Calculated properties

With r²SCAN+SOC, we obtain for MgZr2In (Fmmm) a density of states within about 0.4 eV of the Fermi level of 0.843 states/eV per atom.
Calculations on NaLaVO4 (P4/nmm, No. 129) ([001] axis strained uniaxially by -2.25%) with PBEsol+SOC (remark: not the ground state) yield a density of states within about 0.4 eV of the Fermi level of 0.434 states/eV per atom, a largest spin moment on one atom of 0.725 μB and a largest orbital moment on one atom, in size of 0.039 μB.
Calculations on HfScAu8Zn2 (P-1, No. 2) with DFT (PBEsol) yield a density of states within about 0.4 eV of the Fermi level of 0.337 states/eV per atom.
Calculations on AuPd (Pmma, No. 51) (at the lattice parameters of AuAg) with r2SCAN meta-GGA yield a density of states within about 0.4 eV of the Fermi level of 0.805 states/eV per atom, a Drude plasma energy (mean over directions) of 5.264 eV and a resistivity times mean free path, ρλ (mean over directions) of 11.84 10⁻¹⁶ Ω m².
Calculations on Y3PS2 (P-3m1) with r²SCAN+D3(BJ) yield a density of states within about 0.4 eV of the Fermi level of 0.359 states/eV per atom.
With rVV10, we obtain for Hf4Si2AsPTe4 (I-42m, No. 121) a density of states within about 0.4 eV of the Fermi level of 0.246 states/eV per atom, a shear modulus (Hill average) of 32.56 GPa, a Young's modulus (Hill average) of 80.27 GPa, a highest zone-centre vibration of the computed cell of 341.3 cm⁻¹, an energy of mixing from Hf2SiAsTe2 and Hf2SiPTe2 in the P-4m2 structure of 1.373 meV/atom and a Poisson's ratio (Hill average) of 0.233.
Calculations on WPt5 (P4/mmm, No. 123) with r²SCAN+rVV10 yield a density of states within about 0.4 eV of the Fermi level of 1.074 states/eV per atom.
Calculations on VAg4 (C2/m) with HISS yield a density of states within about 0.4 eV of the Fermi level of 0.293 states/eV per atom and a largest spin moment on one atom of 2.784 μB.
Calculations on Sr2PdPtSb2 (Pc) with rev-vdW-DF2 yield a density of states within about 0.4 eV of the Fermi level of 0.433 states/eV per atom.
With LAK, we obtain for D022 tantalum trialuminide a density of states within about 0.4 eV of the Fermi level of 0.160 states/eV per atom.
With DFT (PBEsol), we obtain for Ga5Al3N7As (P3m1, No. 156) a density of states within about 0.4 eV of the Fermi level of 0.125 states/eV per atom.
Calculations on Ti3CoIr2Al6 (Cmmm, No. 65) (at a pressure of 15 GPa) with r2SCAN meta-GGA yield a density of states within about 0.4 eV of the Fermi level of 0.557 states/eV per atom.